Within DFT (PBEsol), Ba4SbTe2Br (space group I4/mmm) is found to have a lowest optical phonon frequency at Γ (imaginary shown as negative) of 41.23 cm⁻¹.
Within HSE06 hybrid DFT, monoclinic Cd2Zn2S3Se (space group #8) is found to have a bulk modulus B_0 of 63 GPa.
Be substituting for Al (site 2 of 2) in D022 NbAl3 (space group I4/mmm) (1 in 27) was studied in r2SCAN+rVV10, where its electronic DOS in a window of about ±0.4 eV centered on the Fermi energy equals 0.200 states/eV per atom.
A substitutional antimony impurity at the tungsten site (SbW) in cubic WAl12 (space group #204) (substituted fraction x = 1/4) was studied in HISS, where its electronic DOS in a window of about ±0.4 eV centered on the Fermi energy equals 0.251 states/eV per atom.